Calculated properties

We ran optB88-vdW//rev-vdW-DF2 on the reaction Ni(acac)* + H* → Ni* + Hacac* on Ni/Si-terminated NiSi(111) (Hacac: acetylacetone (enol), acac: acetylacetonate) (remark: the same calculation in rev-vdW-DF2 missed its lab check; the barrier may be far too high, as the path may not begin at the reactant's lowest pose) and found that its activation barrier from reactants adsorbed at infinite separation is 1.60 eV.

When hydroxylated α-quartz SiO₂(0001) with 9.7 geminal silanols per nm², after adsorption of 1.4 HCl per nm² (1.44 nm² cell) is calculated with rev-vdW-DF2//r2SCAN+rVV10, the E_vac(modified) − E_vac(unmodified), each relative to the potential deep in the slab is 0.24 eV.

We ran r2SCAN+rVV10 on Ca-doped wurtzite Al₀.₇₅Sc₀.₂₅N with 6.25% cation substitution and compensating N vacancies on 2.08% of N sites (stress-free, one quasi-random Al33Sc12Ca3N47 cell) and found that its static k value perpendicular to the c-axis at fixed strain is 9.72 and its κ_33 (static, fixed strain) is 14.23.

We ran RPBE//r2SCAN+rVV10 on the reaction Ga* + HCOOH(g) → Ga(HCOO)* + H* (on O) at a top Ga atom (originally bonded to 3 O) on bare (010) face of beta-phase Ga₂O₃ (1.37 nm² cell) (remark: not checked against measurements; the surface is metastable, as it has a lower form) and found that its reaction energy of the ligand uptake step is -2.28 eV.

When Si incorporated on the Al sublattice (SiAl) in alpha-aluminum oxide (space group R3̄c) (charge +1, no free-carrier scattering, averaged over directions) is calculated with r2SCAN + T-matrix and Boltzmann transport (remark: this method missed its lab check on dopants that give free carriers; the defect's scattering is probably a little low), the defect concentration for a 10% reduction in lattice thermal conductivity at 300 K is 3.3e+20 cm⁻³.

We ran scalar-relativistic ωB97M-V on the isolated neutral La–Hg diatomic system (lowest electronic state found, head-on collision, by centre-of-mass energy) (remark: not checked against measurements) and found that its distance of closest approach at 1 eV is 2.479 Å, its distance of closest approach at 3 eV is 2.233 Å, its distance of closest approach at 10 eV is 1.913 Å, its distance of closest approach at 30 eV is 1.607 Å, its distance of closest approach at 100 eV is 1.294 Å and its distance of closest approach at 300 eV is 1.039 Å.

We ran a mean-field microkinetic model on rev-vdW-DF2 (worse than guessing on published processes) on thermal ALD of Ru on Ru(10-15) from Ru(tmm)(CO)3, then N2H4 (doses: 10 Pa for 2 s then 100 Pa for 10 s, with 5 s purges, tmm: trimethylenemethane) (remark: this model missed its lab check; every site acts as a step edge in the model; the precursor already loosens a ligand as it lands; the model has no sink for the precursor's carbon, so any that stays limits growth; no growth of Ru, with solid C favoured; that may be false, as this functional puts deposition too far uphill) and found that its net growth per cycle (GPC) of Ru at 100 °C is 0.00 atoms/nm², its net growth per cycle (GPC) of Ru at 200 °C is 0.00 atoms/nm² and its net growth per cycle (GPC) of Ru at 300 °C is 0.064 atoms/nm².

When the gas-phase reaction IrCl(CO)2 + H2 → IrH(CO)2 + HCl is calculated with transition-state theory on PBE0-D3(BJ) (remark: not checked against measurements; the saddle lies below the separated products; oxidative addition wasn't searched), the log10(k_obs/s⁻¹) under pseudo-first-order conditions, 100 Pa co-reactant, 200 °C is -2.9, the log10(k_obs/s⁻¹) under pseudo-first-order conditions, 100 Pa co-reactant, 300 °C is -0.9 and the log10(k_obs/s⁻¹) under pseudo-first-order conditions, 100 Pa co-reactant, 400 °C is 0.5.

When the RuAl(110) slab with one Cu atom substituted at the Ru site 2.1 Å below its Al/Ru-terminated surface is calculated with BEEF-vdW on rescaled rev-vdW-DF2 geometries (remark: the same calculation in rev-vdW-DF2 missed its lab check on pure metals), the formation energy of substitutional Cu on the Ru site (referenced to the elemental solids) is 0.25 eV and the impurity segregation energy, E(this site) − E(same site type 4.2 Å deep) is -0.13 eV.

We ran RPBE//r2SCAN+rVV10 on the ligand transfer Cl* + Hacac → acac* + HCl, which hands acac to a top Hf atom (originally bonded to 4 O and 3 Cl) on Cl-terminated m-HfO₂(1̄11) (9.2 Cl nm⁻²) (1.31 nm² cell) (remark: r2SCAN+rVV10 missed its lab check on barriers; a higher saddle may lie on the way; a lower path may exist; includes the strain of a crowded layer) and found that its activation barrier relative to the adsorbed state is 1.61 eV, its transition state energy with respect to the separated reactants is 1.90 eV and its overall activation energy with desorption included, taken as the largest climb from any state to a later one is 1.90 eV.

When the N-Mg pair (NO–MgHf) in HZO (HfZrO₄) (space group Pc) (an ordered alloy, in its lowest form at each charge) is calculated with DD-r2SCAN (remark: not checked against measurements), the relaxation volume at charge +2, Fermi level at the top of the valence band is 3.3 Å³ and the ΔV_rel (q = +2, E_F = E_C) is 7.6 Å³.

When Cu_3/β-Si₃N₄(101̄0) with surface NH₂ and NH densities of 4.5 and 4.5 nm⁻², respectively (unreacted with the surface) is calculated with rev-vdW-DF2 (remark: the same calculation in r2SCAN+rVV10 missed its lab check; may include a change of the surface itself), the energy of the heaped or upright form less the flat-lying form is 0.05 eV.

When the gas-phase reaction Al(dmap)3 + H2O → Al(OH)(dmap)2 + Hdmap (dmap: 1-dimethylamino-2-propoxo) is calculated with transition-state theory on PBE0-D3(BJ) (remark: not checked against measurements; the barrier from the reactants' complex may be much higher), the log10(k_obs/s⁻¹) under pseudo-first-order conditions, 100 Pa co-reactant, 200 °C is -1.3, the log10(k_obs/s⁻¹) under pseudo-first-order conditions, 100 Pa co-reactant, 300 °C is -0.8 and the log10(k_obs/s⁻¹) under pseudo-first-order conditions, 100 Pa co-reactant, 400 °C is -0.5.

When the reaction Mo(NtBu)2(NMe2)2 → C12H29MoN4* + H* (by C-H scission; Mo(NtBu)2(NMe2)2 = bis(tert-butylimido)bis(dimethylamido)molybdenum) on bare Mo(110) slab (1.54 nm² cell) is calculated with optB88-vdW//r2SCAN+rVV10 (remark: not checked against measurements), the reaction energy with the products still adsorbed and the surface annealed, referenced to the separated reactants is -5.39 eV.

When Ti at the Σ27 (115)[1-10] symmetric tilt grain boundary in fcc Cu (substituting for Cu 2.0 Å from the boundary plane, one solute atom per 1.00 nm²) is calculated with DFT (r2SCAN) (remark: this method missed its lab check), the segregation energy from substitutional solution in bulk copper (negative when the solute is bound) is -0.08 eV.

We ran HSE06-D3(BJ)//r2SCAN+rVV10 on the etch reaction LaF3(s) + 2 HCOOH(g) → LaF(HCOO)2(g) + 2 HF(g) of LaF₃ (bulk) (space group P-3c1) (remark: only r2SCAN+rVV10 has a lab check's verdict) and found that its overall reaction energy per removed atom is 4.10 eV.

We ran HISS on O-vacancy defect near the interface of an amorphous Al₂O₃ film on amorphous InGaZnO₄ (0.4 Å into the amorphous Al2O3 from interface 2) (remark: one site in one model; one charge is only metastable; includes a wider rearrangement of the stack; an unsure charge correction; a lower structure may be missing; the same calculation in HSE06 missed its lab check) and found that its +2/+1 trap level above the valence band edge of amorphous InGaZnO₄ is 4.73 eV and its +2/0 trap level above the valence band edge of amorphous InGaZnO₄ is 3.90 eV.

When the gas-phase dissociative ionization e⁻ + SnMe(OMe) → SnMe⁺ + OCH3 + 2 e⁻ is calculated with PBE0-D3(BJ)//ωB97X-D3(BJ) (remark: not checked against measurements), the 0 K thermochemical limit for the reaction is 9.97 eV.

When one Ar atom on free-standing graphene with a divacancy whose 4 rim atoms are replaced by O is calculated with HSE06-D3(BJ) on r2SCAN+rVV10 geometries (remark: r2SCAN+rVV10 missed its lab check on the few such cases measured; partly strain, at r2SCAN+rVV10's lattice constant), the ΔE (free gas → permeation TS) is 5.91 eV and the penetration barrier relative to the physisorption minimum is 6.02 eV.

When initially bare anatase TiO2(101), after replacing 5.2 O per nm² by 2 F each (1.16 nm² cell) is calculated with rev-vdW-DF2//r2SCAN+rVV10, the E_vac(modified) − E_vac(unmodified), each relative to the potential deep in the slab is 1.77 eV.

We ran DFT (r2SCAN) on AsNiTa (space group Pnma) (r2SCAN structure, axes b < a < c) and found that its ballistic-limit conductance per cross-sectional area, current crossing the (001) plane is 0.149 ×10¹⁵ S/m², its ballistic-limit conductance per cross-sectional area, current crossing the (100) plane is 0.156 ×10¹⁵ S/m², its ballistic-limit conductance per cross-sectional area, current crossing the (010) plane is 0.149 ×10¹⁵ S/m², its ballistic-limit conductance per cross-sectional area, current crossing the (110) plane is 0.153 ×10¹⁵ S/m², its ballistic-limit conductance per cross-sectional area, current crossing the (101) plane is 0.158 ×10¹⁵ S/m² and its ballistic-limit conductance per cross-sectional area, current crossing the (011) plane is 0.149 ×10¹⁵ S/m².

When a Ga atom (bonded to 4 O; 2.84 Å from the defect) at interstitial H (charge +1; as a hydroxyl; nearest metals In at 2.4 Å, In at 2.6 Å, Zn at 2.8 Å, Zn at 2.8 Å and Ga at 2.8 Å) in a-InGaZnO₄ (cooling rate 270 K/ps) is calculated with LAK on r2SCAN geometries (remark: such values missed their lab check; a learned potential made the glass), the ⁷¹Ga C_Q is 15.4 MHz.

We ran DFT (r2SCAN) on H migration by the interstitial mechanism in Pd2Si (space group P-62m) (at the highest saddle for diffusion in three dimensions, H next to 2 Pd and 1 Si) and found that its lower vibrational energy ħω of H perpendicular to the migration path (host atoms fixed) is 116 meV and its energy ħω of the higher of the two H modes transverse to the diffusion path (frozen lattice) is 158 meV.

When polar orthorhombic (Pca21) Hf0.5Zr0.5O2 with Y on 6.25% of the cation sites and compensating vacancies on 1.56% of the O sites ((111) film at -3% biaxial strain, one quasi-random Hf15Zr15Y2O63 cell, uniform polarization reversal with the polar and spacer layers swapping roles) is calculated with DFT (LDA) (remark: not checked against measurements), the switching barrier E_b is 34.2 meV per formula unit, the energy difference between the reversed and initial states at fixed dopant positions is 22.2 meV per formula unit and the half the switched polarization along c is 55.6 μC/cm².

We ran scalar-relativistic r2SCAN on the isolated neutral Rb–Sr diatomic system (lowest electronic state found, relative to the separate atoms) (remark: not checked against measurements) and found that its E_int at R = 0.7 Å is 705.9 eV, its E_int at R = 0.8 Å is 447.9 eV, its E_int at R = 0.9 Å is 298.0 eV, its E_int at R = 1 Å is 203.2 eV, its E_int at R = 1.1 Å is 141.3 eV and its E_int at R = 1.2 Å is 99.70 eV.

We ran CCSD(T)//ωB97X-D3(BJ) on gaseous Ru(NH3) (name: ammineruthenium) (remark: not checked against measurements; a ground state's spin is unsure) and found that its VIE is 5.80 eV, its IE_ad is 5.67 eV, its vertical electron affinity is 0.58 eV and its adiabatic electron affinity (AEA) with the anion as a loose complex of fragments is 0.84 eV.

We ran DFT (LDA) on t-Hf₀.₅Zr₀.₅O₂:Lu (P42/nmc) with 18.8% Lu on the cation sublattice and 4.69% charge-compensating V_O on the O sublattice (stress-free, one quasi-random Hf13Zr13Lu6O61 cell) (remark: the same calculation in r2SCAN+rVV10 missed its lab check; the polar phase is strongly distorted; nearer to cubic than to tetragonal) and found that its energy relative to the polar orthorhombic Pca2_1 phase is -60.8 meV per formula unit.

We ran B2GP-PLYP-D3(BJ)//ωB97X-D3(BJ) on the gas-phase dissociative electron attachment e⁻ + AlCl3(AsH3) → AlCl3⁻ + AsH3 (remark: not checked against measurements) and found that its 0 K thermochemical limit for the reaction is -0.61 eV.

We ran ωB97M(2)//PBE0-D3(BJ) on the gas-phase reaction CrO2(NMe2)2 → CrO2H(NMe2) + MeN=CH2 (remark: not checked against measurements) and found that its enthalpy of reaction at 298 K is 152.5 kJ/mol.

When the gas-phase reaction CH3CH(CH3)NCH2 → CH3CHNCH2 + CH3 is calculated with a collision-limit estimate on ωB97M(2)//PBE0-D3(BJ) with Lindemann falloff (remark: not checked against measurements), the log10 of the upper-bound rate coefficient in s⁻¹ (300 °C, 100 Pa N₂ buffer gas) is -10.3.

We ran DFT (r2SCAN) on t-ZrO₂:Be (P42/nmc) with 3.12% Be on the cation sublattice and 1.56% charge-compensating V_O on the O sublattice (clamped to the polar phase's (111) plane at +2% biaxial strain, in its own lowest orientation, one quasi-random Zr31BeO63 cell) (remark: not checked against measurements; the tetragonal cell is distorted, and is tetragonal only on average) and found that its calculated energy gap (counting any defect levels) is 4.43 eV.

When Mg-substituted rutile TiO₂ (8-f.u. supercell, 1 Mg_Ti, 1 oxygen vacancy) (lowest arrangement found, (110) film clamped to the lattice of RuO2, space group P1, the ideal rutile cell's axes a ≤ b, single domain at 0 K and fixed strain) is calculated with r2SCAN+rVV10 with PBEsol's Born charges and ε∞ (remark: this method missed its lab check; for one orientation of the dopants; the cell is polar, so this may be a frozen ferroelectric's response; undoped rutile TiO2 comes out much too soft), the out-of-plane differential permittivity averaged over fields from −1 to +1 MV/cm is 101, the P_ind normal to the film (E = 1 MV/cm, stiffer sense) is 7.16 μC/cm² and the volumetric energy storage density (ESD) at 1 MV/cm across the film thickness in the stiffer bias polarity is 3.39 J/cm³.